Simulation summary

HSE06 on r2SCAN geometries run on a-InGaZnO4 (low density, 5.24 g/cc), Zn atom (neighbours O at 1.89 and 1.95 Å; nearest metal Ga at 3.13 Å; 1.92 Å from the defect) with the most spin in its sphere at an O vacancy (charge +1; the missing O was bonded to 2 In and 1 Zn; nearest metals Zn at 1.9 Å, In at 2.3 Å, In at 2.5 Å, Ga at 3.1 Å and Ga at 3.8 Å) (remark: not checked against measurements; a learned potential made the glass; the isotropic part lacks core polarization; this form is never the stable one in HSE06) finished: isotropic HFCC of ⁶⁷Zn = 554 MHz, ⁶⁷Zn hyperfine coupling A_xx (smallest-magnitude principal value) = 544 MHz, ⁶⁷Zn hyperfine principal value (intermediate in magnitude) = 545 MHz, principal value of A(⁶⁷Zn) with the largest magnitude = 572 MHz